Calculated properties

MS-B86bl run on Mn2AuGe (P4/mmm) finished: energy of formation = -0.1 eV per atom
WC run on ordered ZnS0.4Te0.6 (I-4m2) finished: energy of formation = -0.5 eV per atom
PET-OMat-S (machine-learned potential) run on MoPdGa (P-6m2) finished: energy of formation = -0.1 eV per atom
SCAN run on Mg5STe4 (R3m) (remark: doubtful: it includes the strain energy of another functional's geometry) finished: energy of formation = -1.1 eV per atom
mBEEF run on Li2BeS2 (Ibam) finished: energy of formation = -1.3 eV per atom
r2SCAN run on CdMg2S3 (Cc) finished: energy of formation = -1.4 eV per atom
MS0 run on Sc2AlTl (Fm-3m) finished: energy of formation = -0.4 eV per atom
LAK run on Sn4RuP4 (P1) (remark: doubtful: it includes the strain energy of another functional's geometry) finished: energy of formation = -0.1 eV per atom